First-principles data

Compound; Symmetry; Case; Functional; Result
AgMgF5; C2/c; gap: G0W0, wavelength: 589, thickness: 500; G0W0@r2SCAN; calculated target G0W0 bandgap for the scissors-shifted spectrum 4.70 eV
LiCa3SnSb; Pmc2_1; gap: G0W0, wavelength: 1064, thickness: 500; G0W0@r2SCAN; "calculated target G0W0 bandgap for the scissors-shifted spectrum 0.96 eV; calculated E_g (G0W0) 0.96 eV"
AsO2; C2/c; -; G0W0@r2SCAN; "calculated target G0W0 bandgap for the scissors-shifted spectrum 4.08 eV; calculated E_g (G0W0) 4.08 eV"